Calculated properties

Q: What does r2SCAN0 give for AlSeCl7 in P1, #1 (P = 2 GPa)?
A: The theoretical electronic band gap is 5.04 eV.